compound & case & method & remark & band position (harmonic approximation) [cm^-1] \\
\hline
a-SiO2 (4.1 OH/nm²) & band of the symmetric C-H stretch of CH3 bonded to O (the lower in wavenumber of 2 such; one mode per cell) at the reacting site after the step O-H* + O-Hf(OMe)3* → (O)2Hf(OMe)2* + MeOH (earlier: Hf(OMe)4 monomer binds at O-H and loses OMe as MeOH), in-plane cell area of 1.5 nm² & rev-vdW-DF2 & such values missed their lab check in r2SCAN+rVV10; one small patch, and a learned potential made the glass; the product may have lower forms & 2857 \\